C$_{2}$H$_{16}$N$_{2}$Na$_{4}$O$_{16}$P$_{4}$Zn (space group P$\bar{1}$) by r2SCAN+rVV10 -> elastic stiffness constant C$_{44}$ 16.4 GPa, elastic stiffness constant C$_{55}$ 24.9 GPa, elastic stiffness constant C$_{66}$ 19.8 GPa, elastic stiffness constant C$_{14}$ -0.5 GPa, elastic stiffness constant C$_{15}$ -8.7 GPa, elastic stiffness constant C$_{16}$ 4.6 GPa
CaMn$_{2}$Ga$_{9}$ (space group P6/mmm) by DFT-r2SCAN -> magnetic moment per atom 0.00 Bohr magnetons per atom